Simulation summary

We ran LDA on Li$_{2}$TaNbO$_{6}$ (lithium tantalum niobium oxide) [R$\bar{3}$] (ε_[0001] = +2.4%, uniaxial) and found that its mean transverse normal strain is -0.762 %. We ran PBEsol on HfTiTa$_{2}$Nb$_{2}$C$_{6}$ [P3m1] (ε_[0001] = +1.2%, uniaxial) and found that its mean transverse normal strain is -0.290 %.